| compound | space group | case | theory | calculated minimum vertical band gap [eV] |
|---|---|---|---|---|
| HIOSr | P6_3mc | -3% equibiaxial strain in (0001) | PBEsol | 3.314 |
| BaHN | Pnma | - | HSE06 | 2.473 |